Calculated properties

Within PBE+U, Li2CaCoF7 in Ima2, No. 46 is found to have a volume of 12.2 Å³ per atom.
ordered Ba0.5Ca0.5HfO3 in P4/mmm, No. 123 (P = 9 GPa) was studied in GGA-PBE, where its volume equals 13.7 Å³ per atom.